Relaxed structures from a DFT study of Be on Ga's site next to a vacancy of As in InGaAs2 (P-4m2)

They can include metastable forms and reference structures, such as a clean host or a free molecule. Learned potentials proposed many of the starting structures, and made any amorphous part.

A periodic cell (As127BeGa63In64, charge +2), relaxed in r2SCAN:
255
Lattice="-16.6121 0 11.8449 16.6121 0 11.8449 0 16.6121 -11.8449" pbc="T T T"
As 0 14.543 -10.244
Ga -2.073 14.538 -8.88
Ga 2.076 14.535 -8.884
As 2.076 16.606 -7.517
In -0.005 8.306 -5.908
In -0.003 12.453 -5.929
In -4.15 16.61 -5.924
In 8.301 16.61 -5.924
As -0.005 6.229 -4.316
As -4.155 10.385 -4.323
As -0.001 10.384 -4.322
As 4.153 10.384 -4.322
As -8.305 14.533 -4.324
As -4.157 14.532 -4.329
As 0.002 14.527 -4.333
As 4.15 14.527 -4.333
As 8.308 14.532 -4.329
Ga 2.076 6.226 -2.957
Ga -6.228 10.387 -2.96
Ga -2.078 10.377 -2.961
Ga 2.076 10.369 -2.964
Ga -10.38 14.544 -2.965
Ga -6.228 14.531 -2.964
Ga -2.076 14.51 -2.98
Ga 2.076 14.496 -2.962
Ga 6.227 14.51 -2.98
As -2.078 8.302 -1.6
As 2.076 8.299 -1.6
As 2.076 12.435 -1.598
As -6.231 12.459 -1.598
As -2.079 12.45 -1.6
As 6.23 12.45 -1.601
As -6.233 16.608 -1.6
As -2.092 16.581 -1.603
As 6.243 16.581 -1.603
As 10.384 16.608 -1.6
In 0.02 16.562 -0.078
In 4.131 16.562 -0.079
In -0.006 4.148 -0.004
In -8.279 8.314 0.012
In -4.145 8.3 0.005
In -0.001 8.304 -0.005
In 4.153 8.304 -0.005
In 8.297 8.3 0.004
In -12.451 12.475 0
In -8.303 12.466 0.002
In -4.154 12.456 -0.003
In -0.002 12.452 -0.005
In 4.154 12.452 -0.005
In 8.305 12.456 -0.003
In 12.455 12.466 0.002
In -4.165 16.602 0.001
In 8.316 16.603 0
As -4.149 2.076 1.601
As -0.003 2.074 1.595
As 4.155 2.074 1.595
As -8.302 6.226 1.594
As -4.144 6.222 1.604
As -0.001 6.227 1.593
As 4.153 6.227 1.593
As 8.297 6.222 1.604
As -12.458 10.398 1.605
As -8.3 10.388 1.601
As -4.153 10.38 1.596
As -0.002 10.379 1.594
As 4.154 10.379 1.594
As 8.305 10.38 1.596
As 12.453 10.388 1.601
As -12.461 14.543 1.601
As -8.312 14.54 1.602
As -4.159 14.531 1.597
As 0.003 14.538 1.585
As 4.148 14.539 1.585
As 8.31 14.532 1.597
As 12.463 14.54 1.602
Ga 2.076 2.054 2.947
Ga 2.076 6.232 2.943
Ga 2.076 10.393 2.947
Ga -2.079 14.537 2.945
Ga 2.076 14.537 2.946
Ga 6.23 14.537 2.945
Ga -6.22 2.077 2.963
Ga -2.071 2.074 2.966
Ga 6.223 2.074 2.966
Ga -10.344 6.247 2.997
Ga -6.216 6.223 2.965
Ga -2.063 6.215 2.967
Ga 6.216 6.215 2.967
Ga 10.369 6.223 2.965
Ga -14.536 10.386 2.963
Ga -10.372 10.39 2.962
Ga -6.223 10.383 2.963
Ga -2.076 10.389 2.952
Ga 6.228 10.389 2.952
Ga 10.375 10.383 2.963
Ga 14.525 10.39 2.962
Ga -10.388 14.539 2.965
Ga -6.235 14.535 2.961
Ga 10.386 14.535 2.961
As -2.071 0.003 4.331
As -2.055 4.144 4.345
As 2.076 4.146 4.292
As 6.207 4.144 4.345
As -6.221 4.15 4.328
As -10.378 8.32 4.339
As -6.23 8.302 4.321
As -2.093 8.305 4.312
As 2.076 8.31 4.308
As 6.245 8.305 4.312
As 10.383 8.302 4.321
As -14.536 12.456 4.322
As -10.381 12.46 4.323
As -6.231 12.459 4.32
As -2.079 12.464 4.313
As 2.076 12.466 4.314
As 6.231 12.464 4.312
As 10.382 12.459 4.32
As 14.533 12.46 4.322
As -2.084 16.597 4.336
As 2.076 16.605 4.33
As 6.235 16.597 4.336
In -8.293 -0.002 5.93
In 0.001 0.012 5.934
In 4.15 0.013 5.934
In -8.294 4.149 5.927
In -4.14 4.142 5.924
In 0.044 4.07 5.921
In 4.108 4.07 5.921
In 8.292 4.143 5.924
In 12.446 4.149 5.927
In -12.442 4.152 5.943
In -12.455 8.306 5.937
In -8.293 8.307 5.933
In -4.157 8.308 5.924
In -0.011 8.34 5.883
In 4.163 8.34 5.882
In 8.31 8.308 5.924
In 12.446 8.307 5.933
In -12.458 12.453 5.916
In -8.304 12.457 5.919
In -4.155 12.465 5.913
In -0.004 12.477 5.904
In 4.155 12.477 5.904
In 8.306 12.466 5.913
In 12.455 12.457 5.919
In -4.168 16.61 5.93
As -12.453 2.075 7.529
As -8.29 2.076 7.524
As -4.118 2.072 7.527
As 8.27 2.073 7.527
As 12.441 2.076 7.525
As -12.455 6.229 7.529
As -8.299 6.226 7.523
As -4.143 6.225 7.52
As -0.018 6.214 7.488
As 4.171 6.214 7.487
As 8.296 6.225 7.52
As 12.451 6.226 7.523
As -8.305 10.385 7.522
As -4.159 10.388 7.513
As -0.005 10.397 7.508
As 4.157 10.398 7.508
As 8.311 10.388 7.513
As -4.156 14.533 7.521
As -0.002 14.538 7.52
As 4.154 14.538 7.52
As 0.128 2.062 7.601
As 4.023 2.062 7.6
Be 2.075 1.535 8.553
Ga 2.077 6.747 8.557
Ga -2.013 2.001 8.849
Ga 6.164 2.001 8.849
Ga -14.536 2.085 8.886
Ga -10.37 2.076 8.887
Ga -6.206 2.067 8.883
Ga 10.357 2.067 8.883
Ga 14.522 2.076 8.887
Ga -10.375 6.227 8.889
Ga -6.223 6.233 8.886
Ga 10.375 6.233 8.886
Ga 14.527 6.227 8.889
Ga -2.083 6.287 8.894
Ga 6.235 6.287 8.894
Ga -10.382 10.377 8.883
Ga -6.232 10.387 8.885
Ga -2.086 10.416 8.867
Ga 6.238 10.416 8.867
Ga 2.076 10.491 8.851
Ga -6.232 14.532 8.881
Ga -2.081 14.544 8.88
Ga 2.076 14.568 8.875
As -10.38 0.002 10.244
As 2.076 0.012 10.157
As -6.215 4.15 10.24
As -2.037 4.142 10.181
As 6.189 4.142 10.181
As -14.536 4.154 10.249
As -10.371 4.151 10.247
As 10.367 4.15 10.24
As 14.523 4.151 10.247
As -10.382 8.302 10.245
As -6.239 8.306 10.245
As -2.105 8.341 10.244
As 6.258 8.341 10.244
As 10.391 8.307 10.245
As -6.23 12.459 10.247
As -2.081 12.471 10.246
As 6.233 12.471 10.246
As 2.076 8.428 10.276
As 2.076 12.51 10.256
In -12.456 0.002 11.841
In -8.309 0 11.846
In 12.46 0 11.846
In 16.608 0.002 11.841
In -12.454 4.148 11.841
In -8.296 4.149 11.848
In -4.144 4.148 11.836
In 8.296 4.148 11.836
In 12.448 4.149 11.848
In -0.046 8.352 11.83
In 4.199 8.352 11.83
In -0.009 12.475 11.845
In -4.181 8.314 11.856
In -0.379 4.142 12.146
In 4.531 4.143 12.146
As -8.312 2.076 13.446
As -4.156 2.073 13.438
As 8.308 2.073 13.438
As -4.158 6.226 13.439
As -0.002 10.398 13.449
As 0.012 1.979 13.467
As 4.14 1.98 13.467
As 0.011 6.303 13.48
As 4.142 6.303 13.481
Ga -6.241 2.077 14.808
Ga -2.109 2.053 14.833
Ga 6.26 2.053 14.832
Ga -2.116 6.247 14.842
Ga 2.076 2.084 14.856
Ga 2.076 6.223 14.87
As -10.39 0.003 16.176
As -6.233 0.001 16.167
As 10.385 0.001 16.167
As -2.081 4.149 16.169
As 6.233 4.149 16.169
As -6.239 4.15 16.173
As 2.076 4.151 16.201
As -2.082 8.32 16.183
As 2.076 8.315 16.183
In -0.004 0.004 17.774
In 4.155 0.004 17.774
In -0.019 4.152 17.787
As -0.007 2.075 19.373
As -2.08 0.001 22.089
As 2.076 0.015 22.092

A periodic cell (As127BeGa63In64, charge +2), relaxed in HSE06:
255
Lattice="-16.6389 0 11.8529 16.6389 0 11.8529 0 16.6389 -11.8529" pbc="T T T"
As 0.011 14.589 -10.195
Ga 2.156 14.626 -8.855
As -2.066 16.617 -7.486
In 0.003 8.332 -5.932
In 0.01 12.494 -5.928
In 4.161 12.485 -5.925
In -8.338 16.637 -5.909
In -4.195 16.627 -5.886
As 0.008 14.582 -4.353
As 0.004 6.244 -4.332
As -4.157 10.4 -4.33
As 0.002 10.409 -4.337
As 4.158 10.403 -4.331
As -4.161 14.543 -4.319
As -8.326 14.558 -4.32
As 4.157 14.567 -4.339
As 8.318 14.557 -4.33
Ga -6.242 10.407 -2.966
Ga -2.075 10.413 -2.968
Ga 2.079 10.41 -2.966
Ga 6.239 10.404 -2.964
Ga -6.248 14.56 -2.954
Ga -2.067 14.573 -2.97
Ga 2.082 14.565 -2.969
Ga 6.236 14.563 -2.967
Ga -10.402 14.559 -2.947
As -2.076 8.325 -1.591
As 2.082 8.322 -1.59
As -6.239 12.48 -1.593
As -2.074 12.489 -1.601
As 2.08 12.484 -1.599
As 6.235 12.484 -1.599
As 2.081 16.637 -1.592
In 0.01 4.57 -0.32
In -4.205 4.207 0.016
In -4.169 8.348 -0.013
In 0.004 8.323 0.009
In 4.168 8.331 -0.001
In 8.321 8.32 0.003
In -8.318 12.48 0.003
In -4.156 12.488 -0.005
In 0.003 12.474 -0.005
In 4.158 12.482 -0.002
In 8.312 12.476 -0.003
In 0.004 16.635 0.002
In 4.158 16.636 0.003
In 8.304 16.631 -0.001
In 12.434 16.592 0.016
In 4.207 4.138 0.083
As -8.332 6.244 1.595
As 8.328 6.241 1.596
As -4.196 6.269 1.597
As 4.191 6.255 1.6
As -12.476 10.397 1.596
As -8.321 10.399 1.593
As -4.161 10.409 1.595
As 0.002 10.392 1.603
As 4.163 10.402 1.596
As 8.318 10.4 1.593
As 12.477 10.391 1.595
As -12.448 14.544 1.6
As 12.443 14.53 1.597
As -8.311 14.558 1.596
As -4.157 14.559 1.596
As 0.001 14.551 1.594
As 4.157 14.557 1.596
As 8.307 14.556 1.595
As 4.143 2.08 1.69
As 0.011 6.21 1.658
Ga -10.409 6.243 2.966
Ga -6.275 6.248 2.98
Ga -2.138 6.248 2.951
Ga 2.156 6.174 2.998
Ga 6.266 6.238 2.982
Ga -14.55 10.423 2.963
Ga -10.396 10.402 2.965
Ga -6.246 10.401 2.961
Ga -2.085 10.394 2.961
Ga 2.089 10.376 2.963
Ga 6.243 10.397 2.965
Ga 10.393 10.398 2.961
Ga 14.554 10.405 2.961
Ga 2.079 14.547 2.959
Ga -10.373 14.561 2.982
Ga -6.234 14.558 2.963
Ga -2.079 14.552 2.957
Ga 6.23 14.556 2.967
Ga 10.364 14.551 2.98
Ga 14.501 14.551 2.951
Ga -2.608 2.08 3.302
Be 2.626 2.08 3.304
As 2.097 0.131 4.254
As 2.097 4.03 4.254
As -6.255 4.164 4.344
As 6.249 4.157 4.341
As -10.397 8.322 4.33
As -6.247 8.325 4.339
As -2.077 8.311 4.332
As 2.083 8.284 4.325
As 6.242 8.323 4.337
As 10.395 8.321 4.329
As -14.556 12.516 4.325
As -10.396 12.477 4.337
As -6.244 12.478 4.329
As -2.078 12.473 4.33
As 2.08 12.463 4.328
As 6.242 12.477 4.33
As 10.392 12.474 4.339
As 14.562 12.489 4.332
As -2.081 16.635 4.323
As 2.081 16.633 4.323
As 10.384 16.636 4.344
As -2.066 4.183 4.367
In 0.083 0.046 5.928
In 4.149 0.004 5.915
In 8.325 -0.002 5.933
In 0.083 4.115 5.928
In -8.338 4.163 5.944
In 4.149 4.157 5.915
In 8.325 4.162 5.933
In -12.477 8.335 5.917
In -8.327 8.32 5.935
In -4.163 8.323 5.924
In 0.01 8.306 5.924
In 4.161 8.315 5.928
In 8.321 8.323 5.93
In 12.476 8.334 5.914
In -8.318 12.477 5.93
In -4.163 12.466 5.914
In 0.003 12.467 5.921
In 4.161 12.465 5.917
In 8.312 12.479 5.935
In 12.476 12.476 5.924
In -4.16 16.635 5.912
In 0 16.62 5.905
In 4.155 16.637 5.919
In -4.194 4.172 5.967
As -12.473 2.08 7.516
As -8.328 2.08 7.531
As -4.165 2.08 7.536
As 4.166 2.08 7.518
As 8.323 2.08 7.524
As 12.471 2.08 7.509
As -12.464 6.247 7.507
As -8.326 6.241 7.532
As 0.008 6.217 7.5
As 4.157 6.233 7.514
As 8.318 6.242 7.523
As 12.463 6.246 7.505
As -4.161 6.256 7.534
As -8.321 10.4 7.524
As -4.157 10.4 7.523
As 0.002 10.391 7.516
As 4.158 10.396 7.522
As 8.318 10.4 7.524
As -4.176 14.553 7.505
As 0.003 14.556 7.521
As 4.175 14.553 7.507
As 0.007 2.08 7.554
Ga -10.402 2.08 8.906
Ga -6.252 2.08 8.903
Ga -2.084 2.08 8.907
Ga 2.103 2.08 8.904
Ga 6.241 2.08 8.89
Ga 10.396 2.08 8.889
Ga -10.402 6.241 8.906
Ga -6.248 6.24 8.899
Ga -2.067 6.227 8.883
Ga 2.082 6.234 8.884
Ga 6.236 6.236 8.886
Ga -14.534 6.273 8.86
Ga 10.391 6.251 8.889
Ga 14.539 6.282 8.85
Ga -6.242 10.392 8.887
Ga -2.075 10.386 8.884
Ga 2.079 10.39 8.887
Ga 6.239 10.395 8.889
Ga -6.248 14.549 8.889
Ga -2.1 14.518 8.85
Ga 2.105 14.526 8.86
As -14.462 4.15 10.232
As 14.484 4.152 10.218
As -10.406 0.005 10.274
As -6.238 -0.001 10.262
As -2.079 0 10.263
As 6.233 0.001 10.255
As 10.385 -0.001 10.253
As -10.406 4.155 10.274
As -6.238 4.161 10.262
As -2.078 4.161 10.263
As 2.081 4.163 10.261
As 6.233 4.16 10.255
As 10.385 4.162 10.253
As -10.396 8.324 10.259
As -6.239 8.319 10.26
As -2.074 8.311 10.251
As 2.08 8.315 10.254
As 6.235 8.316 10.254
As 10.393 8.326 10.255
As -6.246 12.473 10.255
As -2.076 12.475 10.261
As 2.082 12.477 10.263
As 6.242 12.475 10.259
In 0.01 16.229 11.533
In -4.156 8.311 11.847
In 0.003 8.325 11.848
In -4.169 12.451 11.84
In -12.432 0.022 11.936
In -8.314 -0.001 11.858
In -4.159 0 11.857
In -8.314 4.161 11.858
In -4.159 4.161 11.857
In 0.004 4.164 11.855
In 4.158 4.164 11.856
In 8.304 4.169 11.852
In 4.158 8.318 11.851
In 8.312 8.323 11.85
In 0.004 12.476 11.862
In 4.168 12.468 11.851
As -8.298 2.08 13.447
As -4.154 2.08 13.448
As -0.002 2.08 13.445
As 4.144 2.08 13.446
As 8.268 2.08 13.437
As 12.356 2.08 13.418
As -4.157 6.24 13.448
As 0.001 6.249 13.447
As 4.157 6.243 13.449
As 0.002 10.407 13.456
Ga -10.361 2.08 14.818
Ga -6.228 2.08 14.818
Ga -2.077 2.08 14.811
Ga 2.07 2.08 14.813
Ga 6.206 2.08 14.824
Ga 10.29 2.08 14.847
Ga -6.235 6.241 14.816
Ga -2.079 6.247 14.81
Ga 2.079 6.253 14.812
As -10.39 0.003 16.193
As -6.241 0 16.183
As 6.236 -0.001 16.185
As -6.241 4.161 16.183
As -2.081 4.164 16.176
As 2.081 4.166 16.176
As 6.236 4.161 16.185
As -2.078 8.326 16.183
As 2.08 8.336 16.181
In -4.16 4.164 17.765
In 0 4.179 17.758
In 4.155 4.162 17.772
As 0.002 2.08 19.341
Ga -2.072 2.08 20.678
Ga 2.07 2.08 20.692
As -2.155 0.008 22.071
As 2.177 0.011 22.085

A periodic cell (As127BeGa63In64), relaxed in r2SCAN:
255
Lattice="-16.6121 0 11.8449 16.6121 0 11.8449 0 16.6121 -11.8449" pbc="T T T"
As -0.004 14.541 -10.249
Ga 2.07 14.534 -8.887
Ga -2.077 14.555 -8.869
As 2.079 16.61 -7.52
In -0.037 12.443 -5.949
In 4.138 12.458 -5.927
In -8.307 16.608 -5.92
In -4.155 16.603 -5.922
In 0.001 16.603 -5.922
In 4.153 16.608 -5.92
As -0.037 6.286 -4.352
As -4.11 10.344 -4.376
As -0.044 10.344 -4.376
As 4.129 10.377 -4.334
As -8.306 14.53 -4.321
As -4.145 14.518 -4.335
As -0.009 14.518 -4.335
As 4.152 14.53 -4.322
As 8.306 14.534 -4.319
Ga 2.048 6.251 -2.985
Ga -2.077 10.414 -2.969
Ga 2.038 10.364 -3.001
Ga 6.216 10.377 -2.967
Ga -10.383 14.531 -2.956
Ga -6.221 14.522 -2.97
Ga -2.077 14.532 -2.963
Ga 2.067 14.522 -2.97
Ga 6.229 14.531 -2.956
Ga 10.384 14.536 -2.955
As -2.077 8.309 -1.615
As 2.066 8.311 -1.603
As -6.217 12.439 -1.616
As 2.062 12.439 -1.616
As 6.231 12.45 -1.594
As -2.077 12.469 -1.583
As -6.23 16.604 -1.606
As 2.076 16.604 -1.606
In 0.002 0.002 0.001
In -4.16 4.156 0.013
In 0.006 4.156 0.013
In 4.146 4.166 -0.004
In -8.3 8.311 -0.004
In -4.14 8.309 -0.006
In -0.014 8.308 -0.006
In 4.146 8.311 -0.004
In 8.313 8.317 0.011
In -12.466 12.445 0.013
In -8.297 12.448 -0.01
In 4.143 12.448 -0.01
In 8.312 12.445 0.013
In 12.461 12.444 0.015
In -4.157 12.456 0.003
In 0.003 12.456 0.003
In -4.156 16.603 -0.009
In 0.002 16.603 -0.009
As -4.157 2.077 1.604
As 0.003 2.077 1.605
As 4.151 2.083 1.595
As -8.324 6.239 1.604
As -4.16 6.238 1.605
As 0.005 6.238 1.605
As 4.169 6.239 1.604
As 8.343 6.247 1.623
As -12.522 10.375 1.629
As -8.332 10.38 1.606
As -4.161 10.379 1.604
As 0.007 10.379 1.604
As 4.178 10.38 1.606
As 8.368 10.375 1.629
As -12.46 14.533 1.599
As -8.305 14.53 1.591
As -4.157 14.535 1.601
As 0.003 14.535 1.601
As 4.151 14.531 1.591
As 8.306 14.534 1.598
As 12.462 14.541 1.595
As 12.594 10.403 1.675
Be 14.535 10.897 2.657
Ga -6.233 2.075 2.965
Ga -2.077 2.085 2.962
Ga 2.079 2.075 2.965
Ga 6.226 2.081 2.963
Ga -10.408 6.242 2.97
Ga -6.242 6.237 2.963
Ga -2.077 6.234 2.962
Ga 2.088 6.237 2.963
Ga 6.253 6.242 2.97
Ga 10.413 6.254 3.016
Ga -10.425 10.378 2.967
Ga -6.247 10.381 2.961
Ga -2.077 10.378 2.96
Ga 2.093 10.381 2.961
Ga 6.27 10.378 2.967
Ga 10.481 10.38 2.975
Ga -10.383 14.533 2.958
Ga -6.235 14.537 2.961
Ga -2.077 14.513 2.957
Ga 2.081 14.537 2.961
Ga 6.229 14.533 2.958
Ga 10.388 14.535 2.958
As -2.077 0.017 4.328
As -6.236 4.156 4.323
As -2.077 4.159 4.326
As 2.082 4.156 4.323
As 6.232 4.159 4.326
As -10.49 8.31 4.345
As -6.271 8.309 4.332
As -2.077 8.307 4.329
As 2.116 8.309 4.332
As 6.336 8.31 4.345
As -2.077 12.449 4.328
As 14.535 12.439 4.25
As -14.552 12.464 4.325
As -10.392 12.458 4.325
As -6.238 12.461 4.322
As 2.084 12.461 4.322
As 6.238 12.459 4.325
As 10.397 12.464 4.325
As -2.077 16.574 4.336
As 10.379 16.61 4.325
As 10.674 8.317 4.378
In 13.02 8.305 5.81
In 16.05 8.304 5.81
In 8.301 0.003 5.93
In -12.459 4.159 5.928
In -8.308 4.161 5.928
In -4.158 4.152 5.918
In 0.004 4.152 5.918
In 4.153 4.161 5.928
In 8.305 4.159 5.928
In -12.641 8.311 5.902
In -8.374 8.31 5.917
In -4.172 8.312 5.914
In 0.018 8.312 5.914
In 4.219 8.31 5.917
In 8.487 8.311 5.902
In 12.494 12.444 5.896
In -8.314 12.458 5.924
In -4.161 12.463 5.919
In 0.007 12.463 5.919
In 4.16 12.458 5.924
In 8.32 12.458 5.918
In 12.429 4.173 5.964
As -12.458 2.082 7.527
As -8.308 2.079 7.521
As -4.156 2.074 7.517
As 0.002 2.074 7.517
As 4.154 2.079 7.521
As 8.304 2.082 7.527
As 12.46 2.077 7.531
As -12.481 6.243 7.514
As -8.31 6.24 7.527
As -4.159 6.233 7.514
As 0.005 6.233 7.514
As 4.156 6.24 7.527
As 8.326 6.243 7.513
As 12.496 6.286 7.492
As -8.315 10.381 7.524
As -4.161 10.386 7.515
As 0.007 10.386 7.515
As 4.16 10.381 7.524
As 8.329 10.377 7.511
As -4.155 14.537 7.523
As 0.001 14.537 7.523
As 4.152 14.534 7.525
Ga 10.42 10.364 8.844
Ga -14.535 2.083 8.892
Ga -10.38 2.083 8.891
Ga -6.229 2.071 8.881
Ga -2.077 2.069 8.873
Ga 2.075 2.071 8.881
Ga 6.226 2.083 8.891
Ga 10.381 2.083 8.892
Ga 14.535 2.077 8.9
Ga -10.393 6.242 8.88
Ga -6.225 6.248 8.891
Ga -2.077 6.231 8.864
Ga 2.071 6.248 8.891
Ga 6.239 6.242 8.88
Ga 14.535 6.196 8.893
Ga 10.41 6.251 8.86
Ga -6.232 10.381 8.889
Ga -2.077 10.404 8.867
Ga 2.078 10.381 8.889
Ga 6.242 10.377 8.877
Ga -2.077 14.537 8.885
Ga 2.074 14.536 8.89
As -10.382 0.001 10.247
As -2.077 0 10.242
As 6.228 0.001 10.247
As 10.379 0.004 10.248
As -14.547 4.171 10.237
As -6.243 4.159 10.241
As -2.077 4.154 10.23
As 2.089 4.159 10.241
As 10.393 4.171 10.236
As -2.077 8.315 10.211
As 10.392 8.311 10.242
As -2.077 12.465 10.247
As 14.535 4.142 10.273
As -10.382 4.167 10.251
As 6.228 4.167 10.251
As -10.38 8.31 10.253
As -6.209 8.316 10.274
As 2.055 8.316 10.274
As 6.226 8.31 10.253
As 6.227 12.45 10.251
As -6.227 12.456 10.254
As 2.073 12.456 10.254
In -12.458 0 11.848
In -8.305 -0.001 11.843
In 4.151 -0.001 11.843
In 8.303 0 11.848
In 12.456 0.003 11.846
In -4.157 4.133 11.818
In 0.003 4.133 11.818
In 8.313 4.166 11.841
In -8.306 4.17 11.861
In 4.152 4.17 11.861
In 4.145 8.317 11.855
In -4.103 8.387 11.854
In -0.051 8.387 11.854
In -0.003 12.444 11.859
As -8.308 2.079 13.442
As -4.156 2.071 13.439
As 0.002 2.071 13.439
As 4.154 2.079 13.442
As 8.307 2.083 13.439
As -4.16 6.249 13.418
As 0.006 6.249 13.418
As 4.115 6.247 13.467
As -0.136 10.403 13.52
Ga -2.077 5.779 14.55
Ga -2.077 1.998 14.791
Ga -6.234 2.076 14.807
Ga 2.08 2.076 14.807
Ga 6.232 2.081 14.808
Ga 1.977 10.38 14.82
Ga 2.046 6.254 14.86
As -10.383 0 16.168
As -6.235 0.003 16.171
As 2.081 0.003 16.171
As 6.229 0 16.168
As -2.077 4.043 16.22
As -6.225 4.151 16.174
As 2.071 4.151 16.174
As 6.226 4.159 16.171
As 1.784 8.317 16.223
In -4.162 0.004 17.773
In 0.008 0.004 17.773
In 4.157 0.003 17.775
In 0.029 4.173 17.808
As -0.002 2.077 19.376
As -2.077 -0.002 22.095
As 2.079 0.003 22.093
